First-principles data

HSE06 with spin-orbit coupling predicts that Al7In3Sb10 in Cm, No. 8 has a computed band gap of 1.14 eV.
DD-RSH-CAM gives Na2S2O7 in P-1 a computed band gap of 10.70 eV.
r²SCAN+rVV10 gives K2S3O10 in P-1 a computed band gap of 6.00 eV.
r²SCAN gives NiPtW in Imm2, No. 44 a computed band gap of 0.00 eV.